First-principles data

According to DFT-PBEsol, cubic AuCu$_{3}$Sc$_{4}$ (Im$\bar{3}$m) (remark: doubtful: the cell and its end members may not have kept one structure) has an excess enthalpy over a mechanical mixture of Pm$\bar{3}$m ScAu and Pm$\bar{3}$m ScCu of 2.788 meV per atom.
At the AM05 level, tetragonal AuCuSc$_{2}$ (P4/mmm) (remark: doubtful: the cell and its end members may not have kept one structure) shows an excess enthalpy over a mechanical mixture of Pm$\bar{3}$m ScAu and Pm$\bar{3}$m ScCu of 6.381 meV per atom.
At the PET-MAD-S 1.6 (machine-learned potential) level, cubic Au$_{3}$CuSc$_{4}$ (Im$\bar{3}$m) (remark: doubtful: the cell and its end members may not have kept one structure) shows an excess enthalpy over a mechanical mixture of Pm$\bar{3}$m ScAu and Pm$\bar{3}$m ScCu of 3.690 meV per atom.